First-principles data

- Zn8Ta7O24(NSO3) in Pm: r2SCANh net magnetic moment 0.00 μB/atom
- Mn3FeTa2N6 in P2_1: r²SCAN formation energy -0.77 eV/atom